Calculated properties

| Crystal | Space group | Case | Functional | Result |
|---|---|---|---|---|
| Cr₃B₂ | #65 | (111) surface | r2SCAN | surface energy 2.6 J/m2 |
| Ti₃C₂Bi | #194 | - | r2SCAN+rVV10 | net magnetic moment 0.0 μB/atom |
| Ti₂HgO | #166 | - | r2SCAN | net magnetic moment 0.0 μB/atom |
| Ag8Hg3HfSn3TcTe8Se8 | C2 | (001) surface | r2SCAN+rVV10 | surface energy 0.3 J/m2 |
| Cs2NaTaSe4 | Fddd | - | r2SCAN+rVV10 | volume 37 Å³/atom |
| Zn2Be4SeS5 | Cm | - | r2SCAN+rVV10 | shear modulus 54 GPa; Young's modulus 134 GPa |
| AcIrSe3 | Pnma | - | r2SCAN | net magnetic moment 0.0 μB/atom |
| CsSc₃Zr₄N₈ | #10 | - | r2SCAN+rVV10 | bulk modulus 184 GPa |